DFT results

compound  space group  functional  directionally averaged hole effective mass (harmonic mean) [m0]  modulus of rigidity (Hill average) [GPa]  Young's modulus (Voigt–Reuss–Hill average) [GPa]  Poisson's ratio (Hill)  isotropic aggregate V_P [km s⁻¹]
LiSb3O4Br2  Amm2  DFT (PBEsol)  0.791  28.76  72.89  0.267  3.960